First-principles data

r2SCAN meta-GGA predicts that Cs2KInBr4 (space group P2/m) (P = 6 GPa) has a lowest optical phonon at the zone centre (negative if imaginary) of -37.90 cm⁻¹, a mean electronic relative permittivity of 3.607 and a long-wavelength refractive index (mean over directions) of 1.899. DFT (PBEsol) predicts that MgIn2Se2S2 (space group P1) has an energy of formation of -0.76 eV per atom. PET-OMat-S (machine-learned potential) gives Hf2ZnN (space group R-3m) ((0001)-plane biaxial strain: +2.4%) a lowest optical phonon at the zone centre (negative if imaginary) of 103.0 cm⁻¹. PET-OMat-S (machine-learned potential) gives GeSi3C6 (space group Cm) (P = 10 GPa) a volume of 9.5 Å³ per atom.